First-principles data

Compound; Symmetry; Case; Functional; Magnetization M [μB/atom]
D019 PtCo3; -; (0001)-oriented surface, 4.1 Å film; DFT (PBEsol); 1.44
Ni7Co2; -; (11-20)-oriented slab, about 8 Å thick ({211} on the underlying cubic axes), with Al for the outermost Ni; DFT (PBEsol); 0.65
CrCeS3; Pnma, no. 62; (010)-oriented surface, 7.4 Å film; rVV10; 0.79
MoV2HfO6; R3, no. 146; -; r2SCAN meta-GGA; 0.20